Simulation summary

r2SCAN-D4//ωB97X-D3(BJ) run on reactant complex (RC) of the protolysis RhCl₃(g) + N₂H₄(g) → Rh(NH₂NH)Cl₂(g) + HCl(g), spin multiplicity 1 (remark: not checked against measurements; a ground state's spin is unsure) finished: ΔH(298 K) relative to separated reactants = -193.9 kJ mol⁻¹
HSE06 run on monoclinic ZrO₂ in P2₁/c, silicon interstitial (Siᵢ), in the lowest-lying minimum on its diffusion path (remark: not checked against measurements) finished: relaxation volume (charge state +4, electron reservoir at the VBM) = 10.5 Å^3, V_rel (q = +4, E_F = CBM) = 8.2 Å^3
r2SCAN-D4//ωB97X-D3(BJ) run on the gas-phase dissociation P(NH2)3 → P(NH2)2 + NH2 (remark: not checked against measurements) finished: bond dissociation energy at 0 K = 3.25 eV
r2SCAN+rVV10//rev-vdW-DF2 run on the reaction RhCl(CO)2* + AlH2* → Rh(CO)2* + AlH2Cl* on Rh(111) (remark: this method puts whole depositions too far uphill; a bond is so stretched that an adsorbate may be little more than its pieces; the slab's lower magnetic state isn't used) finished: surface reaction energy ΔE, each adsorbate in its own cell = -0.95 eV
ωB97M-V/SMD//B3LYP-D4 run on aqueous Si–Si hydrolysis of the silicon model cluster Si(SiH₃)₂(OH)–SiH₃, 1 further explicit water, in pure water, direct path with no adduct (remark: this method missed its lab check; the change with temperature is unreliable) finished: Δ‡G at 80 °C (greatest increase from the reactants or any preceding local minimum) = 138.4 kJ mol⁻¹, log10(k_Eyring/s⁻¹) per bond at 80 °C in pure water = -7.6, Δ‡G at 160 °C (greatest increase from the reactants or any preceding local minimum) = 149.9 kJ mol⁻¹, log10(k_Eyring/s⁻¹) per bond at 160 °C in pure water = -5.1
PBEsol on HSE06 geometries run on a-Al₂O₃/a-In₃GaZn₂O₈ stack, model's 2 O atoms bonded to two Zn and one Ga in the amorphous In3GaZn2O8 in a stack (remark: atoms' shifts narrowly missed their lab check; one small model of the interface) finished: average initial-state oxygen 1s core-level binding energy shift with respect to the mean line position within the amorphous In₃GaZn₂O₈ = 0.13 eV, minimum O 1s binding-energy shift in the initial-state approximation, referenced to the mean line inside the amorphous In₃GaZn₂O₈ layer = 0.09 eV, O 1s ΔBE_max (initial state, vs. a-In₃GaZn₂O₈ interior mean) = 0.16 eV
PBEsol on r2SCAN geometries run on Ru on Ta's site in amorphous Ta50N32O18, mean over sites (remark: not checked against measurements; a learned potential made the glass; the electronic state varies in some hops; sites were chosen for an easy hop of the host's atom) finished: vacancy-mediated migration barrier into an adjacent Ta vacancy = 1.84 eV
PBEsol + Boltzmann transport run on Ta₃AlC₂ MAX phase (remark: the same calculation in r2SCAN missed its lab check) finished: electrical resistivity due to phonon scattering at 295 K, current along a = 21.6 micro-ohm cm, phonon-limited electrical resistivity along c at 295 K = 31.8 micro-ohm cm, orientationally averaged phonon-limited resistivity at 295 K = 24.2 micro-ohm cm
r2SCAN run on monoclinic HfO₂, fluorine–hydrogen defect pair (Fᵢ–Hᵢ), M_tot = 0 μ_B at q = 0, M_tot = 1 μ_B at q = -1 (remark: one charge is never the lowest (negative U); one charge would lose its carrier to a band) finished: mass-weighted lattice relaxation ΔQ between the 0 and -1 charge states = 1.86 amu^½ Å, max. atomic displacement, 0/-1 = 0.15 Å
RPBE//rev-vdW-DF2 run on bond scission of adsorbed SiHF₃ that gives SiF₃* and H* on ruthenium (0001) (remark: it probably has a faster way to split; no saddle was found on the path; the top lies below the separated reactants or products) finished: E_max(proposed path) − E(gas-phase reactant) = 0.05 eV
B2GP-PLYP-D3(BJ)//ωB97X-D3(BJ) run on gas-phase electron-impact reaction e + P(CF₃)₂ → P(CF₃)⁺ + CF₃ + 2e with rearrangement of the cation (remark: not checked against measurements) finished: thermodynamic threshold (T = 0 K) = 10.84 eV
transition-state theory on ωB97M-V//r2SCAN+rVV10 run on a-Si₃N₄ with 4.3 NH₂/nm² and 4.3 NH/nm², SiH2I2 adsorbed, surface cell area 1.16 nm² (remark: not checked against measurements; one patch of a glass that a learned potential made; the adsorbed molecule has a nearly broken bond; the slab has a lower form) finished: Arrhenius parameter E_a of molecular desorption at 250 °C = 1.00 eV, log10 of the first-order rate constant for molecular desorption in s⁻¹ at 150 °C = 5.8, log10 of the first-order rate constant for molecular desorption in s⁻¹ at 250 °C = 8.1, log10 of the first-order rate constant for molecular desorption in s⁻¹ at 350 °C = 9.6, log10 of the first-order rate constant for molecular desorption in s⁻¹ at 450 °C = 10.7
r2SCAN+rVV10 run on H-terminated Si(110) (one H per top Si atom) with 4.8 H per nm² replaced by F, 1.25 nm² supercell finished: pre-modification mean Bader charge of surface Si that becomes bonded to 1 added F = 0.67 e, avg. Bader partial charge, surface Si carrying 1 added F, after modification = 0.80 e, average initial length of the Si–Si back bonds left unbroken by the modification, for surface Si atoms that bond to 1 added F = 2.346 Å, mean Si–Si back-bond length after modification, intact back bonds of surface Si bonded to 1 added F = 2.348 Å
B2GP-PLYP-D3(BJ)//ωB97X-D3(BJ) run on gas-phase dissociation W(CO)5(NCMe) → W(CO)5 + MeCN, NCMe: acetonitrile (remark: not checked against measurements) finished: bond dissociation energy at 0 K = 1.64 eV
r2SCAN ΔSCF on r2SCAN+rVV10 geometries run on SiO₂(101) (α-cristobalite, single SiOH: 4.9 nm⁻²), C atom (in C10H29N4Ta; bonded to N and 3 C) of reacted Ta(NtBu)(NMe2)3 (turned into C10H29N4Ta (with H2 from the slab, on O)), θ = 0.61 nm⁻² (remark: not checked against measurements; other products may be lower) finished: core-level C 1s binding-energy shift (relative to C bonded to N and 3 C in gaseous Ta(NtBu)(NMe2)3) = 0.77 eV, initial-state part of the C 1s shift (relative to C bonded to N and 3 C in gaseous Ta(NtBu)(NMe2)3) = 1.25 eV, final-state (screening) part of the C 1s shift (relative to C bonded to N and 3 C in gaseous Ta(NtBu)(NMe2)3) = -0.48 eV
RPBE//rev-vdW-DF2 run on the reaction Ti(N(CH3)2)Cl* → Ti(N(CH3)2)* + Cl* on Si-terminated C54-TiSi2(111) finished: barrier height from the adsorbed reactant to the transition state = 0.60 eV
LAK ΔSCF on r2SCAN geometries run on amorphous In-Ga oxide (In:Ga = 3:1), O atom (of those within 4 Å) whose 1s level changes most at interstitial H (charge -1) (remark: not checked against measurements; a learned potential made the glass; some sites aren't minima in HSE06; some sites include a lasting rearrangement of the glass; most sites probably have a lower form) finished: O 1s XPS BE shift variability between sites (1 SD, n = 16) = 0.38 eV
r2SCAN+rVV10 run on clean Cu(111) surface after uptake of 6.1 H atoms/nm², reaction H(g) → H(surface), 0.66 nm² supercell (remark: this method missed its lab check) finished: coverage-averaged reaction energy, 0 → this coverage = -2.70 eV
r2SCAN on r2SCAN+rVV10 geometries run on 2H-MoSe₂ (space group P63/mmc) with As replacing 1% of the Se atoms (3.2×10²⁰ cm⁻³), layered bulk, neutral dopants in a periodic supercell, undoped r2SCAN+rVV10 lattice parameters, without SOC (remark: the same calculation in HSE06 missed its lab check) finished: calculated Δ(E_C − E_V) on doping for the host-like band edges = -0.028 eV
a collision-limit estimate on r2SCAN-D4//PBE0-D3(BJ) run on gas-phase reaction Fe(CO)4(OH2) → Fe(CO)4 + H2O (remark: not checked against measurements; a ground state's spin is unsure) finished: upper limit of log10 k∞ (k∞ in s⁻¹) at 200 °C = 12.4
r2SCAN+rVV10 run on TiO₂:Sn (rutile, 1 Sn_Ti in 8 f.u.), (101)-oriented film, in-plane lattice parameters fixed to those of SnO₂, space group P1 (remark: not checked against measurements; for one orientation of the dopants) finished: oxygen character of the valence-band-edge states = 0.97, Ti weight at the conduction band minimum (CBM) = 0.96
LAK + Landauer transport run on interstitially O-doped 31° (5̄ 3̄ 4)/(3̄ 2 1) asymmetric GB in theta-phase CuAl₂, rank 46 among 88 sites, lowest MLIP energy first, solute density 0.91 nm⁻² (remark: the same calculation in r2SCAN missed its lab check on pure metals' clean boundaries) finished: Δγ_GB (specific resistance change from the clean GB) = 0.086 fΩ m², area-specific resistance = 1.12 fΩ m², mean electron reflectivity seen from the (5̄ 3̄ 4) grain = 51.7 %, mean electron reflectivity seen from the (3̄ 2 1) grain = 50.2 %, Landauer conductance per unit area = 0.4554 ×10¹⁵ S/m²
RPBE//rev-vdW-DF2 run on dissociation of adsorbed CHOH into adsorbed HCO and H on the Al/Co-terminated CoAl(110) surface finished: barrier height from the adsorbed reactant to the transition state = 0.50 eV
scalar-relativistic ωB97M-V run on Se–Zr pair (neutral atoms, isolated), pair energy minus the sum of the isolated-atom energies, lowest state found (remark: not checked against measurements) finished: potential energy of interaction with the atoms 2.2 Å apart = -4.562 eV
transition-state theory on optB88-vdW//r2SCAN+rVV10 run on H-capped germanium (100)-(2×1) surface, one H on each atom of the dimers, reaction GeH4 → GeH3* + H*, 10 Pa gas pressure, 1.28 nm² cell (remark: r2SCAN+rVV10 missed its lab check on sticking probabilities; with estimated vibrations) finished: log10 of the site-normalized net reaction rate in s⁻¹ at 150 °C, with competing channels neglected = -14.0, log10 of the site-normalized net reaction rate in s⁻¹ at 250 °C, with competing channels neglected = -10.8, log10 of the site-normalized net reaction rate in s⁻¹ at 350 °C, with competing channels neglected = -8.8, log10 of the site-normalized net reaction rate in s⁻¹ at 450 °C, with competing channels neglected = -8.9
transition-state theory on CCSD(T)//PBE0-D3(BJ) run on the gas-phase reaction Rh(hfac)(CO)2 + H2 → RhH(CO)2 + Hhfac, hfac: hexafluoroacetylacetonato (remark: not checked against measurements; the saddle lies below the separated products; oxidative addition wasn't searched) finished: log10(k_obs/s⁻¹) under pseudo-first-order conditions, 100 Pa co-reactant, 200 °C = -7.8, log10(k_obs/s⁻¹) under pseudo-first-order conditions, 100 Pa co-reactant, 300 °C = -5.6, log10(k_obs/s⁻¹) under pseudo-first-order conditions, 100 Pa co-reactant, 400 °C = -4.1
HSE06 on r2SCAN+rVV10 geometries run on perovskite (SrTiO₃)_4 containing 1 substitutional Ba at Sr positions, (001) film clamped to the lattice of SrMoO3, space group Pmm2 (remark: not checked against measurements; for one orientation of the dopants) finished: calculated energy gap = 3.5 eV
r2SCAN+rVV10 run on (Li, Ta)-codoped w-GaN with Li on 12.5% and Ta on 12.5% of cation sites, 0 GPa, Ga₃₆Li₆Ta₆N₄₈ quasirandom supercell, single configuration finished: (Z*_11 + Z*_22)/2 of Ga, mean, with axis 3 along c = 2.73 e, mean Z*_33 of Ga (3 ∥ c) = 2.87 e, (Z*_11 + Z*_22)/2 of Ta, mean, with axis 3 along c = 3.96 e, mean Z*_33 of Ta (3 ∥ c) = 5.09 e, (Z*_11 + Z*_22)/2 of Li, mean, with axis 3 along c = 0.94 e, mean Z*_33 of Li (3 ∥ c) = 1.00 e
HSE06 run on Σ59 (7-13)[11-2] symmetric tilt grain boundary in diamond-cubic C (remark: not checked against measurements; the cut leaves faces that lie above the crystal's plain ones) finished: interfacial work of separation = 7.50 J m-2
r2SCAN+rVV10 run on fluorinated (0001)-oriented alpha-phase Al₂O₃, fluorine areal density 15.3×10¹⁴ cm⁻², ligand transfer F* + BCl3 → Cl* + BFCl2, which hands Cl to a top Al atom (originally bonded to 3 O and 3 F), 1.37 nm² supercell (remark: a surface atom is also pulled from its site; the product has a lower form) finished: ZPE correction to the reaction energy (separated reactants → separated products) = -0.01 eV
r2SCAN run on non-crystalline In–Ga–Zn oxide with [In]:[Ga]:[Zn] = 3:1:1, O atom (bonded to 1 In and 3 Zn; 2.96 Å from the defect) at an O vacancy holding one H (charge -1; as H on metal; the missing O was bonded to 2 In and 1 Zn; nearest metals In at 1.6 Å, In at 2.1 Å, In at 2.2 Å, Zn at 2.6 Å and Zn at 3.1 Å) (remark: such values missed their lab check; a learned potential made the glass; it may ionize in a larger cell; metals trap two of the electrons, and in HSE06 such forms are almost never as stable as charge +1) finished: ¹⁷O quadrupolar coupling constant C_Q = -3.44 MHz, quadrupole asymmetry parameter η = 0.28
r2SCAN run on one added water molecule (whole or as two hydroxyls) in amorphous In-Zn oxide (In:Zn = 1:2), charge 0, as two hydroxyls, with O bonded to Zn at 1.99 Å, In at 2.18 Å, In at 2.36 Å, and O bonded to In at 2.20 Å, In at 2.21 Å, Zn at 2.46 Å (remark: a learned potential made the glass) finished: highest harmonic wavenumber of the defect with the host atoms frozen = 3668 1/cm, mean Bader atomic charge Q_B of the specified O atoms = -1.28 e